orthorhombic Sn₂Cu₃Co₃ (No. 47) was studied in DFT (PBEsol), where its mean atomic volume equals 13 Å3/atom.